DFT results

[r2SCAN] monoclinic Y2Sc2BBr5 in C2/m, neutral Y-on-Sc antisite (YSc), 30-atom host supercell: largest atomic shift in the host crystal = 0.133 Å